Simulation summary

Formula; Space group; Theory; Formation energy [eV/atom]
BaGe₂V₂O₈; P3̄m1, No. 164; PBE+U; -2.38